Relaxed structures from a DFT study of the reaction Ni(CH2CHCH2)2* → Ni(CH2CHCH2)(CH2CHCH)* + H* on Al/Ni-terminated NiAl(110) precovered with 10.7 H per nm²

They can include metastable forms and reference structures, such as a clean host or a free molecule. Learned potentials proposed many of the starting structures, and made any amorphous part.

A slab (Al32H10Ni32), relaxed in rev-vdW-DF2 with the first 32 atoms held:
74
Lattice="9.9787 0 0 -3.3262 9.408 0 0 0 25" pbc="T T F"
Ni 0 0 6
Al 2.495 0 6
Ni 4.989 0 6
Al 7.484 0 6
Al -0.832 2.352 6
Ni 1.663 2.352 6
Al 4.158 2.352 6
Ni 6.652 2.352 6
Ni -1.663 4.704 6
Al 0.832 4.704 6
Ni 3.326 4.704 6
Al 5.821 4.704 6
Al -2.495 7.056 6
Ni 0 7.056 6
Al 2.495 7.056 6
Ni 4.989 7.056 6
Al 0.832 1.176 8.037
Ni 3.326 1.176 8.037
Al 5.821 1.176 8.037
Ni 8.316 1.176 8.037
Ni 0 3.528 8.037
Al 2.495 3.528 8.037
Ni 4.989 3.528 8.037
Al 7.484 3.528 8.037
Al -0.832 5.88 8.037
Ni 1.663 5.88 8.037
Al 4.158 5.88 8.037
Ni 6.653 5.88 8.037
Ni -1.663 8.232 8.037
Al 0.832 8.232 8.037
Ni 3.326 8.232 8.037
Al 5.821 8.232 8.037
Al 2.518 0.034 10.047
Al -0.82 2.364 10.024
Ni 1.668 2.384 10.04
Al 5.841 4.678 10.021
Ni -0.02 7.083 10.033
Ni -0.004 0.024 10.11
Al 4.17 2.293 10.071
Ni 6.651 2.305 10.104
Ni 3.376 4.645 10.055
Ni -1.632 4.718 10.065
Al 0.857 4.745 10.062
Al 2.481 7.004 10.068
Ni 4.959 7.032 10.121
Al 7.461 7.07 10.084
Ni 1.704 9.376 10.088
Al 4.182 9.379 10.131
Ni 5.027 3.478 12.034
Ni 0 3.592 12.008
Ni -1.654 8.32 11.991
Al 0.885 1.205 12.081
Ni 8.424 1.331 12.14
Al 2.532 3.51 12.072
Al 7.517 3.558 12.075
Al 4.169 5.791 12.102
Ni 6.595 5.807 12.05
Al -0.912 5.948 12.132
Ni 3.254 8.071 12.138
Al 0.822 8.176 12.065
Al 5.965 1.056 12.172
Al 5.846 8.205 12.186
Ni 3.336 1.196 12.317
Ni 1.574 5.826 12.339
H 4.665 2.046 13.032
H -0.391 2.241 12.996
H 6.047 4.479 13.003
H -0.447 9.098 13.032
H 1.163 4.353 13.052
H 2.897 6.659 13.085
H 7.376 1.643 13.286
H 2.297 1.973 13.257
H 0.539 6.606 13.274
H 2.592 8.939 13.282
